Computed values

We ran HISS on Hf substituting for Zr in Zr4NiCu [I422] (1 in 16) (remark: doubtful: the cells may differ in a second way, such as a distortion that only some of them made, so their differences needn't come from the stated change) and found that its mean density of states in a window of roughly ±0.4 eV centred on EF is 0.734 states/eV per atom.
We ran PET-OMat-S (machine-learned potential) on V4O2HF7 [P1] and found that its bulk modulus B is 62 GPa.
We ran DFT (PBEsol) on Sc2Se2Te [Immm] and found that its bulk modulus B is 45 GPa.
We ran DFT (r2SCAN) on the point defect Sb_{Se} in CuGePSe [R3m] (site fraction 1/13) and found that its substitution energy is 1.7 eV.
When MgSn4Te5 [R-3m] is calculated with DFT (PBEsol), the formation energy is -0.4 eV per atom.
We ran optB88-vdW on Nb2MnFe2Al [Cmcm] and found that its mean density of states in a window of roughly ±0.4 eV centred on EF is 0.930 states/eV per atom, its spin polarization ratio near the Fermi energy is 27.32 % and its largest atomic spin magnetic moment is 1.524 μB.
When the point defect Zn_{Mg} (next to 4 Ag and 4 Mg) in Mg2LaAg [F-43m] (site fraction 1/16) is calculated with PET-OMat-S (machine-learned potential), the substitution energy is 0.2 eV.
When the point defect V_{W}⁰ (site 3 of 8) in ordered W0.6875Mo0.3125 [Pm] (W-rich case, periodic cell with 32 atoms) is calculated with r2SCAN+D3(BJ)-ATM (remark: doubtful), the formation enthalpy is 3.7 eV.
When a neutral Ga vacancy (next to 2 As and 2 P) in Ga4P3As [P2221] (32-atom cell) is calculated with DFT (r2SCAN), the average outward movement of the atoms coordinating the defect site is -0.088 angstrom and the maximum atomic displacement in the host lattice is 0.188 angstrom.
When the point defect W_{Hf} (6-fold site) in Hf10VSnSb4 [C2] (site fraction 1/20) is calculated with optB86b-vdW (remark: doubtful: it includes the strain energy of another functional's geometry), the substitution energy is 1.1 eV.
When Sb substituting for P (7-fold site) in Sc3P2 [Pnma] (1 in 16) is calculated with DFT (r2SCAN), the mean density of states in a window of roughly ±0.4 eV centred on EF is 0.688 states/eV per atom.
When a (110) film of MoP (ca. 8 Å thick) is calculated with hybrid DFT (HSE06), the mean density of states in a window of roughly ±0.2 eV centred on EF is 0.504 states/eV per atom.
We ran r2SCAN+D3(BJ) on the point defect Sb_{Se} (site 5 of 7) in TiPt4S3Se7 [Cm] (doped with 14.3% antimony) and found that its unit-cell edge length a is 12.48 angstrom, its cell parameter along the b axis is 3.653 angstrom, its length of lattice vector c is 13.60 angstrom, its average bond length at the dopant site (3 nearest neighbors) is 2.653 angstrom and its lattice volume change on a per-atom basis is -0.854 %.
We ran DFT (LDA) on the point defect Al_{V} (site 1 of 3) in TiV3O8 [P1] (site fraction 1/9) and found that its mean density of states in a window of roughly ±0.4 eV centred on EF is 0.389 states/eV per atom, its spin polarization ratio near the Fermi energy is 77.25 %, its net spin magnetization integrated over the cell is 6.999 μB and its largest atomic spin magnetic moment is 1.127 μB.
When the point defect P_{S} (site 1 of 3) in ordered ZnS0.5Se0.5 [Cm] (site fraction 1/9) is calculated with DFT (PBEsol), the substitution energy is 2.2 eV.
When the (11-20) surface of Co4Cu3 [R-3m] (t_film = 6.2 Å) is calculated with PET-OMat-S (machine-learned potential), the surface energy per unit area is 2.1 J m⁻².